Formula	Symmetry	Functional	Density of states at the Fermi level [per eV per atom]
monoclinic Ga3RuY3	C2/m, No. 12	DFT (r2SCAN)	0.66